Calculated properties

According to BEEF-vdW, malayaite (CaSnSiO5) has a theoretical band gap of 3.3 eV. According to rev-vdW-DF2, AsSeI (space group P21/c) has a theoretical band gap of 1.0 eV. According to evGW0, hexagonal InGaO3 (based on the r2SCAN crystal structure) has a theoretical band gap of 3.9 eV. Experimentally, InGaO3 (β-Ga2O3 type, C2/m) has a band gap of 3.3 eV (approximate). At the PBE+D3 level, SmBiW2O9 (space group Pnma) (remark: 4f levels left out) shows a theoretical band gap of 3.0 eV.